crystal & system & method & Wiberg bond index of the Si–F bond to the leaving group & partial charge on the central Si from IAO population analysis [e] & charge of the departing F atom in the intrinsic atomic orbital basis [e] & Wiberg bond index of the forming Si–O bond \\
\hline
transition state in the aqueous cleavage of the Si-F bond of Si(SiH3)3-F (a cluster model of silicon after a halogen's etch) by water & no further explicit waters, etchant at 1 mol/L, direct path with no adduct; at this point: Si-O forms, Si-F breaks and H transfer & ωB97M-V/SMD//B3LYP-D4 & 0.18 & 0.52 & -0.73 & 0.51 \\